Crystal  Symmetry  Case  Functional  Principal ¹³C hyperfine coupling constant of smallest magnitude [MHz]  Intermediate-magnitude principal value of the ¹³C hyperfine tensor [MHz]  Principal ¹³C hyperfine coupling constant of largest magnitude [MHz]  Core-polarization contribution to the ¹³C isotropic hyperfine coupling constant [MHz]
C  Fd-3m, #227  substitutional vanadium dopant, charge -1, spin 1, about Td symmetry, nucleus: C with 4 C at 1.54 to 1.56 Å, 2.95 Å from the atom with the most spin, mean of 12 alike  DFT-HSE06  -0.69  -0.82  1.47  0.15